- MgBeSi2P4 in I-4, No. 82: PET-OMAD-S (machine-learned potential) (remark: doubtful: the cell and its end members may not have kept one structure) E_mix (ref. MgSiP2 and BeSiP2, both I-42d) 47.54 meV per atom